## Cu$_{3}$Pt (Pm-3m), substitutional Zr on the Cu site, 1 in every 24 substituted
SevenNet-0 (machine-learned potential) results
substitutional energy: -1.49 eV

## Zr$_{3}$N (R-3c), neutral B at an interstitial site, simulation box of 32 atoms
HSE06 results
density of states N(E) averaged over approximately E$_{F}$ ± 0.4 eV: 0.515 states/eV per atom

## V2Mo2S4Te3Se (Pm)
TM results
calculated energy band gap: 0.00 eV

## Zn$_{3}$MgO$_{4}$, (100) slab, ~11 Å thick, outermost Zn replaced by Cu
r2SCAN results
remark: doubtful
work function φ: 4.86 eV